With rev-vdW-DF2, we obtain for Ru(10-15) with adsorbed CHCNC (remark: this method missed its lab check) a formation energy (against CH4(g), NH3(g) and H2(g)) of 3.78 eV. With optB88-vdW//rev-vdW-DF2, we obtain for C adatom on the Rh(111) surface with an initial N areal density of 4.0 nm⁻² (slab area 1.01 × 10⁻¹⁴ cm² per cell) (remark: the same calculation in rev-vdW-DF2 missed its lab check on clean surfaces; the layer rearranges into a higher form than its reference, and a lower one may exist) a formation energy (against CH4(g) and H2(g)) of 1.86 eV and a change in adsorption energy from the clean surface (positive if weaker) of 0.39 eV. Calculations on Cu(CH3NC(CH3)NCH2) adsorbed on Al-terminated θ-CuAl2(001) with optB88-vdW//rev-vdW-DF2 (remark: the same calculation in rev-vdW-DF2 missed its lab check; some starts fell apart, so it may be short-lived) yield a formation energy (against Cu(s), CH4(g), NH3(g) and H2(g)) of 3.17 eV. With HISS, we obtain for O interstitial in amorphous In-Zn-O (In:Zn = 1:2) (at a site where it rests at charge 0 as a peroxide ion, with O bonded to Zn at 2.00 Å, Zn at 2.07 Å, In at 2.24 Å, and O bonded to In at 2.19 Å, In at 2.51 Å, Fermi level at the conduction band minimum, against ½O2) (remark: a learned potential made the glass; not checked against measurements, and a related check on crystals missed; a single hole may be bound too weakly; one site in one model; a lower form of another sort isn't counted) a formation energy (charge -1) of 0.08 eV. With RPBE//rev-vdW-DF2, we obtain for SiI2OC(CH3)(CHC(CH3)(O))* on mixed Co/Si-terminated CoSi(100) (remark: the same calculation in rev-vdW-DF2 missed its lab check; an adsorbate has partly split; some starts fell apart, so it may be short-lived) a formation energy (against CH4(g), H2O(g), SiH4(g), HI(g) and H2(g)) of 3.66 eV. Calculations on Al(Me-amd) adsorbed on Ir(111) (Me-amd: N,N'-dimethylacetamidinate) with optB88-vdW//rev-vdW-DF2 (remark: the same calculation in rev-vdW-DF2 missed its lab check) yield a formation energy (against Al(s), CH4(g), NH3(g) and H2(g)) of 0.77 eV. Calculations on Cl on O's site in amorphous In-Ga-Zn oxide (In:Ga:Zn = 1:2:1) (at an O site originally bonded to Ga at 1.85 Å, Zn at 1.94 Å, In at 2.27 Å, Fermi level at the conduction band minimum, against ½Cl2 and ½O2) with DFT-r2SCAN (remark: a learned potential made the glass; not checked against measurements; one site in one model; in a larger cell the conduction band may take its electrons) yield a formation energy (charge -1) of 2.67 eV. Calculations on Cl interstitial in amorphous In-Ga-O (In:Ga = 1:5) (mean over 4 sites with 1 In + 1 Ga around the defect's anion, Fermi level at the conduction band minimum, against ½Cl2) with DFT-HSE06 (remark: a learned potential made the glass; not checked against measurements) yield a formation energy (charge -1) of -0.57 eV.